Computed values

NH₂-functionalized Si(100)-(2×1) with one NH₂/H pair on each dimer, identically oriented throughout the row, reaction N-H* + ZrCl4 → N-ZrCl3* + HCl (first ligand exchange), 1.18 nm² cell | transition-state theory on r2SCAN+rVV10 (remark: this method missed its lab check on barriers; a higher saddle may lie on the way; the products lie above the transition state) | log10 k for the surface reaction of the adsorbed reactant (k in s⁻¹, 100 °C) -2.6 | log10 k for the surface reaction of the adsorbed reactant (k in s⁻¹, 200 °C) 0.5 | log10 k for the surface reaction of the adsorbed reactant (k in s⁻¹, 300 °C) 2.5 | log10 k for the surface reaction of the adsorbed reactant (k in s⁻¹, 400 °C) 4.0
otherwise H-covered Si(001) with a (2×1) reconstruction, reaction SbH3(g) → SbH2* + H* (dissociative adsorption) at the two atoms of one dimer (bare Ge and bare Ge), 2.36 nm² cell | transition-state theory on rev-vdW-DF2//r2SCAN+rVV10 (remark: r2SCAN+rVV10 missed its lab check on barriers) | log10 k (s⁻¹) for barrier crossing from the adsorbed state, 800 °C 10.1 | log10 k (s⁻¹) for barrier crossing from the adsorbed state, 1000 °C 10.4
amorphous SiO₂ with an areal OH density of 4.1 groups/nm², reaction O-H* + Si(nPr)Cl3 → O-SiCl3* + C3H8 (first ligand exchange), 1.45 nm² cell | transition-state theory on ωB97M-V//r2SCAN+rVV10 with a CCSD(T) cluster correction (remark: r2SCAN+rVV10 missed its lab check on barriers; one patch of a glass that a learned potential made) | log10 k (s⁻¹) for barrier crossing from the adsorbed state, 300 °C -7.3 | log10 k (s⁻¹) for barrier crossing from the adsorbed state, 400 °C -4.4
β-Si₃N₄(0001) terminated with 6.0 NH₂ and 6.0 NH groups per nm², reaction N-H* + SiH2(NEt2)2 → N-SiH2(NEt2)* + HNEt2 (first ligand exchange), 1.50 nm² cell | transition-state theory on ωB97M-V//r2SCAN+rVV10 with a CCSD(T) cluster correction (remark: r2SCAN+rVV10 missed its lab check on barriers) | log10 k (s⁻¹) for barrier crossing from the adsorbed state, 100 °C -4.9 | log10 k (s⁻¹) for barrier crossing from the adsorbed state, 200 °C -1.3 | log10 k (s⁻¹) for barrier crossing from the adsorbed state, 300 °C 0.9 | log10 k (s⁻¹) for barrier crossing from the adsorbed state, 400 °C 2.5
otherwise H-covered 4H-SiC(0001) with bilayer steps, reaction NH3(g) → NH2* + H* (dissociative adsorption; NH2 goes to the Si atom and H to the C atom) at an atom of a step's edge and a top atom bonded to it (bare C and bare Si), 2.62 nm² cell | transition-state theory on ωB97M-V//r2SCAN+rVV10 (remark: r2SCAN+rVV10 missed its lab check on barriers) | log10 k (s⁻¹) for barrier crossing from the adsorbed state, 1100 °C 10.2 | log10 k (s⁻¹) for barrier crossing from the adsorbed state, 1350 °C 10.6 | log10 k (s⁻¹) for barrier crossing from the adsorbed state, 1600 °C 10.9
otherwise clean AlN(11-20), reaction OH* → O* + H* (decomposition of an adsorbed fragment; the group's H moves to a surface N atom that is three or more bonds from its site, and its O atom bonds to a surface Al atom that is two bonds from its site) at two bonded surface atoms (Al-OH and N-H), 1.07 nm² cell | transition-state theory on rev-vdW-DF2//r2SCAN+rVV10 (remark: r2SCAN+rVV10 missed its lab check on barriers) | log_10 of the elementary rate constant k in s⁻¹ for passage over the barrier at T = 1100 °C 7.9 | log_10 of the elementary rate constant k in s⁻¹ for passage over the barrier at T = 1350 °C 8.6 | log_10 of the elementary rate constant k in s⁻¹ for passage over the barrier at T = 1600 °C 9.1